Simulation summary

At the r2SCAN+D3(BJ) level, a Ge-on-P substitution (GeP) in PNF2 (space group #36) (substitution level 1/8) shows a net magnetic moment of the simulation cell (spin only) of 1 Bohr magnetons and a highest spin magnetic moment among all atomic sites of 0.538 Bohr magnetons. According to HSE06+D3(BJ), neutral interstitial Cl (Cl_i) in ZrSHCl (space group #160) (28-atom host supercell) (remark: doubtful) has a net magnetic moment of the simulation cell (spin only) of 0.250 Bohr magnetons and a highest spin magnetic moment among all atomic sites of 0.038 Bohr magnetons. At the rVV10 level, an Al-on-Ge substitution (AlGe) (site 1 of 5) in Sn2Ge6Se7Te (space group #8) (substitution level 1/12) shows a net magnetic moment of the simulation cell (spin only) of 1 Bohr magnetons and a highest spin magnetic moment among all atomic sites of 0.197 Bohr magnetons. According to SCAN+rVV10, a Ba-on-Ca substitution (BaCa) in Ni2CaP2O8 (space group #148) (substitution level 1/4) has a net magnetic moment of the simulation cell (spin only) of 0.000 Bohr magnetons and a highest spin magnetic moment among all atomic sites of 1.702 Bohr magnetons.